Computed values

monoclinic HfO2 in P21/c, Ti on Hf's site next to interstitial H, charge 0, spin 1/2, about C1 symmetry, nucleus: H with 1 O at 0.99 Å and 1 Ti at 2.20 Å, part of the defect, 2.2 Å from the atom with the most spin by DFT-HSE06 => isotropic ¹H hyperfine coupling a 5.30 MHz, axial ¹H hyperfine coupling b (A∥ = a + 2b) 7.49 MHz, net spin on the atom (in its Voronoi cell) 0.013 electrons, net s spin on the atom (in its PAW sphere) 0.001 electrons